Simulation summary

HfZrSi2O8 (#119), at T = 300 K by DFT-r2SCAN => median mean free path Λ of thermal energy carriers 71 nm, v_median of heat-carrying phonons 3.9 km s⁻¹, median lifetime of the phonons responsible for heat conduction 16 ps
Mn3VO8 (#36) by r²SCAN+U => average Mn vibrational frequency ω_av 333 cm-1, average V vibrational frequency ω_av 295 cm-1, average O vibrational frequency ω_av 480 cm-1
KEuMo2O8 (potassium europium double molybdate) (#2), at T = 300 K by DFT-r2SCAN => a-axis lattice thermal conductivity of a single 100 nm grain 1.6 W/m-K, single-grain lattice thermal conductivity κ_l (b axis, 100 nm grain) 1.5 W/m-K, intragrain lattice thermal conductivity along c for a grain size of 100 nm 0.99 W/m-K
spinel Lu2MnS4, at T = 600 K by DFT-r2SCAN => cubic anharmonic force as a percentage of the harmonic force at classical thermal displacements 27, Γ_4ph as a percentage of Γ_total for heat-carrying phonons 14, off-diagonal contribution to lattice thermal conductivity in percent 6